First-principles data

formula, space group, theory, bulk modulus [GPa]
cuprite-type Ag2O, Pn-3m, PBE, 69